formula & space group & theory & volume [Å³ per atom] \\
\hline
Mg6HgPb2 & P-62m & r2SCAN & 23.3 \\